First-principles data

Formula  Case  Method  Remark  Result
InMe3 adsorbed on Ge(100)-(2×1), with one H on each dimer atom  associative (non-dissociative) adsorption at 0.78 nm⁻²  r²SCAN+rVV10  at best metastable, as a reacted form is lower in r2SCAN+rVV10  net QTAIM charge of the adsorbate -0.06 e; adsorbate-induced shift of the vacuum level 0.15 eV
gaseous Zr(NMe2)3  name: tris(dimethylamido)zirconium  ωB97X-D3(BJ)  -  center–ligand internuclear distance R(Zr–N) 2.039 angstrom; θ_N-Zr-N 119 deg
amorphous In-Ga oxide (In:Ga = 1:1)  In atom (with a share of the trapped electrons; neighbours O at 2.08, 2.14 and 2.16 Å; nearest metal In at 2.73 Å; 2.53 Å from the defect) at interstitial H (charge -1; as a hydroxyl; nearest metals Ga at 2.3 Å, In at 2.5 Å, In at 2.8 Å, In at 3.1 Å and In at 3.4 Å)  LAK on r²SCAN geometries  such values missed their lab check, which had only other elements; a learned potential made the glass; metals trap two of the electrons, and in HSE06 such forms are almost never as stable as charge +1; includes a lasting rearrangement of the glass  nuclear quadrupole interaction constant C_Q(¹¹⁵In) -449 MHz; electric field gradient asymmetry parameter 0.11
Al-N3 dangling bond near the polar Al0.25Ga0.75N/Si3N4 interfaces  0.7 Å into the Al0.25Ga0.75N from interface 1, the metal face, (0001), of Al0.25Ga0.75N against Si3N4, total charge 0, reaction: Al-H + H′2 → Al-H′ + HH′  r²SCAN+rVV10  one path at one site in one model; more than one step, with one saddle converged; not checked against measurements  activation energy of the forward reaction 0.95 eV; reverse barrier 0.95 eV